At the non-spin-polarized r2SCAN+rVV10//rev-vdW-DF2 level, CHNH(ads) → CNH(ads) + H(ads) on Ni2Al3(10-11) (remark: the same calculation in rev-vdW-DF2 missed its lab check; these minima needn't be the lowest) shows an Ea (forward, from the last local minimum before the TS) of 2.148 eV and a reverse reaction barrier, Eb,rev, from the minimum reached by downhill relaxation from the TS to the product side of 0.807 eV.

At the non-spin-polarized r2SCAN+rVV10//rev-vdW-DF2 level, the reaction Mo(HCl)(NH)* → Mo(NH)* + HCl* on β-Mo2N(001) (remark: the same calculation in rev-vdW-DF2 missed its lab check; these minima needn't be the lowest) shows an Ea (forward, from the last local minimum before the TS) of 0.380 eV and a reverse reaction barrier, Eb,rev, from the minimum reached by downhill relaxation from the TS to the product side of 0.170 eV.

At the non-spin-polarized r2SCAN+rVV10//rev-vdW-DF2 level, the reaction CH3CH(CH3)NCCH3* → CH3CH(CH3)NCCH2* + H* on NiSi(010) (remark: the same calculation in rev-vdW-DF2 missed its lab check; these minima needn't be the lowest) shows an Ea (forward, from the last local minimum before the TS) of 0.919 eV and a reverse reaction barrier, Eb,rev, from the minimum reached by downhill relaxation from the TS to the product side of 0.343 eV.

According to non-spin-polarized r2SCAN+rVV10//rev-vdW-DF2, the reaction cyclo[CH2CH2CH2CH2CH2CH2CH2CH2]* → cyclo[CH2CH2CH2CH2CH2CH2CH2CH]* + H* on θ-CuAl2(101) (remark: the same calculation in rev-vdW-DF2 missed its lab check; these minima needn't be the lowest) has an Ea (forward, from the last local minimum before the TS) of 1.410 eV and a reverse reaction barrier, Eb,rev, from the minimum reached by downhill relaxation from the TS to the product side of 0.930 eV.

At the non-spin-polarized r2SCAN+rVV10//rev-vdW-DF2 level, CH2NC(CH3)NCH(ads) → CHNC(CH3)NCH(ads) + H(ads) on RuAl(110) (remark: the same calculation in rev-vdW-DF2 missed its lab check; these minima needn't be the lowest) shows an Ea (forward, from the last local minimum before the TS) of 0.129 eV and a reverse reaction barrier, Eb,rev, from the minimum reached by downhill relaxation from the TS to the product side of 0.657 eV.